First-principles data

Q: What does PBE give for beta-silicon nitride (started as P63)?
A: The energy relative to the P31c phase is -0.02 meV atom⁻¹.